| Crystal | Symmetry | Functional | Lowest q = 0 optical phonon frequency ν_opt (minus sign if imaginary) [1/cm] |
|---|---|---|---|
| BeCaP₄SiSn | I-4 | PET-MAD-S 1.6 (machine-learned potential) | 91.67 |
| BiSb₃Sc₄Te₄ | I4mm | r²SCAN | 41.16 |